Simulation summary

With PBE, we obtain for 3R-AgCrO2 a net magnetization of 0.00 μ_B/atom.
With r²SCAN, we obtain for cubic PaO2H (Fm-3m) a net magnetization of 0.00 μ_B/atom.